When a Co₃CuAl₄(110) slab (P2/m) (11.5 Å film) is calculated with DFT-r2SCAN, the surface energy σ is 1.99 J m-2.
We ran SG4 on a MgY₃Ir₃Zn₂(010) slab (Amm2) (12.2 Å film) (remark: doubtful: it includes the strain energy of another functional's geometry) and found that its surface energy σ is 1.59 J m-2.
We ran DFT-PBEsol on the (110) surface of La2ZnIn (P4/mmm) (13.3 Å film) and found that its surface energy σ is 0.90 J m-2.
We ran DFT-r2SCAN on a UCrO₄(001) slab (P2₁/c) (5.3 Å film) (remark: doubtful: it includes the strain energy of another functional's geometry) and found that its surface energy σ is 1.20 J m-2.
When a B₅P₂AsSb₂(100) slab (C2) (15.3 Å film) is calculated with HISS (remark: doubtful: it includes the strain energy of another functional's geometry), the surface energy σ is 2.19 J m-2.
We ran BEEF-vdW on a Sr₂IrAuIn₄(010) slab (Amm2) (11.2 Å film) (remark: doubtful: it includes the strain energy of another functional's geometry) and found that its surface energy σ is 0.80 J m-2.
We ran optB88-vdW on the (110) surface of RhNiCuGa (F-43m) (6.1 Å film) (remark: doubtful: it includes the strain energy of another functional's geometry) and found that its surface energy σ is 1.93 J m-2.
When a Cd₂Zn₃S₂Se₃(100) slab (Imm2) (4.0 Å film) is calculated with BEEF-vdW (remark: doubtful: it includes the strain energy of another functional's geometry), the surface energy σ is 0.30 J m-2.
When a HfNiGe(110) slab (F4̄3m) (8.2 Å film) is calculated with r2SCAN+rVV10, the surface energy σ is 2.63 J m-2.
We ran DFT-r2SCAN on a Cd₂HgS₂Te(100) slab (I4̄m2) (10.8 Å film) and found that its surface energy σ is 0.29 J m-2.
When a La₂WN₄(001) slab (Fddd) (6.6 Å film) is calculated with DFT-r2SCAN, the surface energy σ is 1.02 J m-2.
When a CsMoTeO₆(112̄0) slab (P312) (10.7 Å film) is calculated with DFT-r2SCAN, the surface energy σ is -0.12 J m-2.